With r2SCAN+rVV10, we obtain for cubic Nd3AsSe3 in I4132 a modulus of rigidity of 29 GPa and an E of 74 GPa.
Calculations on the cubic Ni12Si (100) surface in Im-3 with r2SCAN yield a surface energy σ of 2.19 J m-2.
Calculations on the cubic Zr2N (100) surface in Fd-3m with r2SCAN yield a surface energy σ of 1.52 J m-2.
With HSE06, we obtain for orthorhombic La9Ni5O19 in Fmm2 (remark: the magnetic order is undecided) a net spin moment of 0.03 Bohr magnetons per atom.
Measurements on BaO (Fm-3m) find a shear modulus of 36.7 GPa. Calculations on NiAs-type barium oxide with r2SCAN yield a modulus of rigidity of 30 GPa and an E of 79 GPa.
As measured, PbI2 (hexagonal, P-3m1) has a band gap of 2.32 eV (298 K). Calculations on hexagonal lead iodide (PbI2) in P63/mmc with HSE06+D3 yield a computed bandgap of 2.41 eV.
In experiments on ZnO (P63mc), the bulk modulus is 143 GPa (wurtzite). With r2SCAN+rVV10, we obtain for wurtzite zinc oxide a compression modulus of 154 GPa.
Calculations on the hexagonal YAg3Si2O7 (10-10) surface in P63/m with r2SCAN yield a surface energy σ of 1.00 J m-2.
Calculations on the hexagonal GaZr3N2 (20-21) surface in P63/mmc with r2SCAN yield a surface energy σ of 1.73 J m-2.
With HSE06, we obtain for orthorhombic Al4Sb2Te3 in Imm2 a computed bandgap of 1.57 eV.
With RPBE, we obtain for orthorhombic Lu2Hf3 in Cmcm (compare: mixture) a V_RPBE of 25.67 Å3/atom and a RPBE enthalpy of formation ΔHf at 0 K of 0.033 eV per atom.
Calculations on monoclinic Mg2Sc3Hf3N8 in C2/m with r2SCAN yield an E_form of -1.92 eV per atom.
Calculations on tetragonal AgCuInGaS4 in I-4 with r2SCAN+rVV10 yield a mean atomic volume of 21.1 Å3/atom.
With r2SCAN, we obtain for the trigonal PbScIn9Hf(BO3)12 (10-11) surface in P3 a surface energy σ of 1.47 J m-2.
Calculations on monoclinic Mg2Cd2TeSe3 in C2 with r2SCAN+rVV10 yield a compression modulus of 49 GPa.
With r2SCAN, we obtain for orthorhombic Zr2IrAu3 in Amm2 a density ρ of 14.65 g/cm3, a ΔE vs. competing phases of -14 meV/atom and a density of states at the Fermi level of 0.31 per eV per atom.